DFT results

Formula; Case; Functional; Remark; Result
N(CH₃)₃ on the Al/Ni-terminated (110) surface of NiAl; -; RPBE//rev-vdW-DF2; the same calculation in rev-vdW-DF2 missed its lab check; "ΔE_ads (negative for stable adsorption) -0.15 eV; formation energy w.r.t. CH₄(g) + NH₃(g) + H₂(g) 3.02 eV"
SiMe3(NEt2) adsorbed on Si(100)-(2×1), with one H on each dimer atom; coverage 0.85 per nm², intact; HSE06-D3//r2SCAN+rVV10; not checked against measurements; binding energy to the surface (negative if bound) -0.69 eV
hexafluoroacetylacetone (enol) adsorbed on amorphous SiO2 with 4.1 F per nm²; coverage 0.69 per nm², intact; HSE06-D3//r2SCAN+rVV10; "not checked against measurements; one small patch, and a learned potential made the glass; the surface is metastable, as it has a lower form"; binding energy to the surface (negative if bound) -0.73 eV
AlCl₃ adsorbed on clean Ge(100)-(2×2), primitive cell, buckled dimers; coverage 0.78 per nm², intact; RPBE-D3//r2SCAN+rVV10; "the same calculation in r2SCAN+rVV10 missed its lab check; counts from the monomer, though the vapour can be largely dimers"; binding energy to the surface (negative if bound) -1.48 eV